Calculated properties

When MgPaI6 in C2/m is calculated with r2SCAN+rVV10, the mean Bader effective charge QB of Mg is 1.68 e, the mean Bader effective charge QB of Pa is 2.11 e and the mean Bader effective charge QB of I is -0.63 e.
When triclinic C₁₄H₁₂Br₂O₂ in P1̄, triclinic is calculated with r2SCAN+rVV10, the mean Bader effective charge QB of C is 0.13 e, the mean Bader effective charge QB of H is 0.06 e, the mean Bader effective charge QB of O is -1.19 e and the mean Bader effective charge QB of Br is -0.08 e.
We ran r2SCAN on monoclinic Co₅Pd in C2/m, monoclinic and found that its mean Bader effective charge QB of Co is 0.12 e and its mean Bader effective charge QB of Pd is -0.59 e.
We ran r2SCAN on MgO2 in Pa-3 and found that its mean Bader effective charge QB of Mg is 1.76 e and its mean Bader effective charge QB of O is -0.88 e.
We ran r2SCAN on trigonal Co₂Si₃ in P3̄m1, trigonal and found that its mean Bader effective charge QB of Co is -0.83 e and its mean Bader effective charge QB of Si is 0.55 e.
We ran r2SCAN on hexagonal MnNi₃Ge₂ in P6₃/mmc, hexagonal and found that its mean Bader effective charge QB of Mn is 0.83 e, its mean Bader effective charge QB of Ni is -0.26 e and its mean Bader effective charge QB of Ge is -0.02 e.
When orthorhombic Sr₂PdSb₃ in Pmm2, orthorhombic is calculated with r2SCAN+rVV10, the mean Bader effective charge QB of Sr is 1.43 e, the mean Bader effective charge QB of Pd is -0.79 e and the mean Bader effective charge QB of Sb is -0.69 e.
We ran r2SCAN on YCuBC in P4/nmm and found that its mean Bader effective charge QB of Y is 1.88 e, its mean Bader effective charge QB of Cu is 0.00 e, its mean Bader effective charge QB of B is 0.46 e and its mean Bader effective charge QB of C is -2.33 e.
When DyCd2 in P6/mmm is calculated with r2SCAN, the mean Bader effective charge QB of Dy is 1.41 e and the mean Bader effective charge QB of Cd is -0.71 e.
When rhombohedral RuPt₂Au in R3̄m, rhombohedral is calculated with r2SCAN, the mean Bader effective charge QB of Ru is 0.34 e, the mean Bader effective charge QB of Pt is -0.16 e and the mean Bader effective charge QB of Au is -0.01 e.
When trigonal Ta₃Mn₈Al in P3m1, trigonal is calculated with r2SCAN, the mean Bader effective charge QB of Ta is 0.67 e, the mean Bader effective charge QB of Mn is -0.36 e and the mean Bader effective charge QB of Al is 0.89 e.
We ran r2SCAN on Rb2TaPo3O12 in R-3m and found that its mean Bader effective charge QB of Rb is 0.92 e, its mean Bader effective charge QB of Ta is 3.04 e, its mean Bader effective charge QB of Po is 2.95 e and its mean Bader effective charge QB of O is -1.15 e.